First-principles data

We ran DFT (PBEsol) on the (001) facet of orthorhombic PtSi (#62) (film thickness 8.9 Å) and found that its ⟨d_NN⟩ is 2.399 Å, its film thickness t from the outermost nuclear positions is 7.891 Å and its closest atom–atom distance is 2.369 Å. When the (0001) surface of In (P63/mmc) (13.6 Å film) is calculated with DFT (PBEsol), the ⟨d_NN⟩ is 3.283 Å and the film thickness t from the outermost nuclear positions is 10.71 Å. When the (001) facet of Mo2WSi6 (#21) (film thickness 6.5 Å) is calculated with DFT-LDA, the ⟨d_NN⟩ is 2.510 Å, the film thickness t from the outermost nuclear positions is 4.452 Å and the closest atom–atom distance is 2.431 Å. When a freestanding sheet of BiSbTe3 (#12) (1-layer-thick film) is calculated with PBE+D3(BJ), the ⟨d_NN⟩ is 3.032 Å, the vertical distance between the top and bottom atoms is 7.529 Å, the a is 4.282 Å and the unit-cell parameter b is 7.437 Å. We ran DFT (PBEsol) on a (11-20)-oriented film of CuAl (t ≈ 10 Å, outermost Al atoms replaced with In) and found that its ⟨d_NN⟩ is 2.506 Å, its vertical distance between the top and bottom atoms is 9.326 Å and its separation between a replacement atom and the closest atom in the rest of the thin film is 2.675 Å. We ran r2SCAN meta-GGA on the (10-10) facet of AgScGe (#189) (film thickness 3.9 Å) and found that its ⟨d_NN⟩ is 2.664 Å, its film thickness t from the outermost nuclear positions is 3.136 Å and its closest atom–atom distance is 2.588 Å. We ran DFT (PBE) on the (001) facet of orthorhombic NiGe (film thickness 11.7 Å) and found that its ⟨d_NN⟩ is 2.364 Å, its film thickness t from the outermost nuclear positions is 10.53 Å and its closest atom–atom distance is 2.346 Å. We ran DFT (PBEsol) on the (101) facet of TlNi2S2 (#139) (film thickness 10.7 Å) and found that its ⟨d_NN⟩ is 2.322 Å, its film thickness t from the outermost nuclear positions is 9.822 Å and its closest atom–atom distance is 2.084 Å. When the (001) surface of NiSi (Pmmn) (14.0 Å film) is calculated with DFT (PBEsol), the ⟨d_NN⟩ is 2.326 Å, the film thickness t from the outermost nuclear positions is 12.54 Å and the closest atom–atom distance is 2.318 Å. We ran DFT (PBEsol) on a (001)-oriented film of TiO2 (t ≈ 9 Å, outermost O atoms replaced with S) and found that its ⟨d_NN⟩ is 1.898 Å, its vertical distance between the top and bottom atoms is 9.248 Å and its separation between a replacement atom and the closest atom in the rest of the thin film is 2.283 Å. When the (010) facet of WTa (#65) (film thickness 13.9 Å) is calculated with DFT (PBE), the ⟨d_NN⟩ is 2.760 Å, the film thickness t from the outermost nuclear positions is 11.58 Å and the closest atom–atom distance is 2.702 Å. We ran PBE+D3(BJ) on a freestanding sheet of BiSbSeTe2 (#160) (layer count 2) and found that its ⟨d_NN⟩ is 3.008 Å, its vertical distance between the top and bottom atoms is 17.04 Å and its mean interlayer spacing ⟨d⟩ is 9.891 Å.